When Cs2SnBr2I4(110) (Imm2, no. 44) (20.6 Å film) is calculated with PBE, the ionization energy is 5.78 eV.
We ran r²SCAN on FeSi-type PtAl (remark: doubtful: it includes the strain energy of another functional's geometry) and found that its formation energy is -1.09 eV per atom. When PtAl (P213) is measured, the formation enthalpy is -47.95 kcal/mol (298 K).